{"formula": "interstitial H in amorphous In-Sn-O with an In/Sn atomic ratio of 9/1", "case": "mean over sites, Fermi level at the conduction band minimum, against ½H2", "xc": "HSE06 hybrid DFT", "remark": "a learned potential made the glass; not checked against measurements; some of its traps are shallow in r2SCAN, and may ionise in a larger cell", "E_form, charge state -1 [eV]": 1.39}
{"formula": "acac adsorbed on Ir(100)", "case": "acac: acetylacetonate", "xc": "r²SCAN+rVV10//rev-vdW-DF2", "remark": "the same calculation in rev-vdW-DF2 missed its lab check", "formation energy referenced to gas-phase CH4, H2O and H2 [eV]": 3.88}